Task: estimate the rev-vdW-DF2 result for the reaction of Mo(CH₂CHCHCH₂)₃ gas with 12 H₂O gas to form solid molybdenum, 12 CO(g) and 21 H₂(g) (remark: this method missed its lab check, putting depositions too far uphill).
Answer: ZPE-uncorrected reaction energy (electronic energies only) 19.10 eV, reaction free energy at 200 °C with each gas at 1 bar 2.04 eV, reaction free energy at 300 °C with each gas at 1 bar -0.60 eV and reaction free energy at 400 °C with each gas at 1 bar -3.28 eV

Task: estimate the ωB97X-D3(BJ) result for the gas-phase oxidative addition Ru(chd)(CO)2 + HI → RuH(chd)I(CO)2 (chd: 1,3-cyclohexadiene) (remark: a species has a lower, rearranged form; the path may end in a higher isomer of the product).
Answer: distance in the product between the formerly bonded I and H atoms 4.20 Å, residual I···H Mayer bond order in the product after cleavage of that bond 0.02, distance between the newly bonded Ru and I atoms in the product 2.73 Å, BO_Mayer(Ru–I) of the new bond in the product 0.82, distance between the newly bonded Ru and H atoms in the product 1.58 Å and BO_Mayer(Ru–H) of the new bond in the product 0.78

Task: estimate the binary-encounter-Bethe (BEB) theory on Hartree-Fock orbitals with an ωB97M-V threshold result for gaseous AlH(OtBu) (name: (tert-butoxo)hydridoaluminium) (remark: not checked against measurements).
Answer: electron collisional ionisation rate coefficient in a Maxwellian plasma with kT_e = 2 eV 6.7e-16 m³/s, electron collisional ionisation rate coefficient in a Maxwellian plasma with kT_e = 3 eV 3.9e-15 m³/s, electron collisional ionisation rate coefficient in a Maxwellian plasma with kT_e = 5 eV 2.2e-14 m³/s and electron collisional ionisation rate coefficient in a Maxwellian plasma with kT_e = 10 eV 1.1e-13 m³/s

Q: What does LAK + Boltzmann transport with a constant mean free path give for Y₂Al [Pnma] (r2SCAN structure, axes b < a < c) (remark: not checked against measurements)?
A: The transverse orbital magnetoresistance Δρ/ρ at Bλ = 100 T nm (averaged over three axes) is 1.6 %, the transverse orbital magnetoresistance Δρ/ρ at Bλ = 1000 T nm (averaged over three axes) is 42 %, the longitudinal Lorentz-force magnetoresistance Δρ/ρ_0 (three-axis mean, B × mean free path = 100 T nm) is 0.60 % and the longitudinal Lorentz-force magnetoresistance Δρ/ρ_0 (three-axis mean, B × mean free path = 1000 T nm) is 8.8 %.

Q: What does DFT-HSE06 give for polar orthorhombic (Pca21) HfO2 with Be on 3.12% of the cation sites and compensating vacancies on 1.56% of the O sites (stress-free, one quasi-random Hf31BeO63 cell) (remark: not checked against measurements)?
A: The computed energy gap (counting any defect levels) is 5.51 eV.

Q: What does DFT-PBEsol give for F_O in an amorphous-Al₂O₃ stack between W(110) electrodes carrying 6.2×10¹⁴ additional O per cm² (1.8 Å from the electrode's outer plane at interface 1, at a site bonded to 1 Al + 3 W, 8.8×10¹³ per cm²) (remark: one site in one model; the defect moves or rebonds away from this site; not checked against measurements)?
A: The formation energy at the metal gate Fermi level, chemical potentials from F₂ and O₂ molecules is 0.52 eV.

Q: What does vdW-DF2 give for HCl adsorbed on bare Ru(10-10) (coverage 1.09 per nm², reacted: split into Cl (on Ru) and H (on Ru), 1 Cl-H bond opened) (remark: the same calculation in r2SCAN+rVV10 missed its lab check)?
A: The energy of reactive adsorption from the gas phase, negative for exothermic adsorption is -1.86 eV.

Task: estimate the DFT-r2SCAN result for a free-standing 1.12 nm thick (111) film of RuAl [Pm-3m] (13 atomic layers, both faces Al-terminated, with 6.5 H atoms/nm² adsorbed in an ordered layer on the top face) (remark: this method missed its lab check on elements' work functions).
Answer: electron work function W, mean of the top and bottom sides 4.58 eV

Q: What does r2SCAN on HSE06 geometries give for a complex of interstitial Si and Sn at a substitutional site in c-silicon (charge +1, spin 1/2, about Cs symmetry, nucleus: Si with 4 Si at 2.35 to 2.36 Å, 4.5 Å from the atom with the most spin, mean of 2 alike) (remark: this charge is never the stable one)?
A: The Voronoi spin population of the atom is 0.026 electrons.

Q: What does detailed balance with unit sticking on optB88-vdW//rev-vdW-DF2 give for CH₃CH₂OH_ads on tungsten (110) (remark: the same calculation in rev-vdW-DF2 missed its lab check on binding energies)?
A: The log₁₀ of the desorption rate coefficient in s⁻¹ at 200 °C is 6.2, the log₁₀ of the desorption rate coefficient in s⁻¹ at 300 °C is 7.9 and the log₁₀ of the desorption rate coefficient in s⁻¹ at 400 °C is 9.1.

Q: What does PBEsol on r2SCAN+rVV10 geometries give for an O vacancy at the 180° domain wall on (010) in polar orthorhombic (Pca2₁) Hf₀.₅Zr₀.₅O₂ (with the tetragonal pattern reversed and the polar layers in register, which is locally Pbca, cations ordered in planes that alternate along c, charge +2, defect at (0.25, 0.25, 0.25) of the non-polar parent's cell, 4-fold O site, one defect per 53 Å² of wall, wall moving with oxygen crossing the cation plane) (remark: not checked against measurements; uncorrected for its images' field, which can attract the wall)?
A: The activation energy of the single wall step that crosses the defect, taken in the easier direction is 1.137 eV, the E_a for the wall step through the defect, harder direction is 1.179 eV, the ΔE_barrier for the DW to pass the defect, overall, easier direction is 1.176 eV and the overall migration barrier of the domain wall past the defect in the harder direction is 1.241 eV.

Task: estimate the transition-state theory on RPBE//r2SCAN+rVV10 result for the reaction NH2(g) + H* → NH3(g) (abstraction by a radical) at a surface C atom at a step's edge on hydrogen-covered (0001) face of 4H-SiC with bilayer-high surface steps (2.62 nm² cell) (remark: r2SCAN+rVV10 missed its lab check on barriers).
Answer: log10 r (r in s⁻¹ per free site), from the gas phase at 1 Torr and 1100 °C 2.5, log10 r (r in s⁻¹ per free site), from the gas phase at 1 Torr and 1350 °C 2.8 and log10 r (r in s⁻¹ per free site), from the gas phase at 1 Torr and 1600 °C 3.0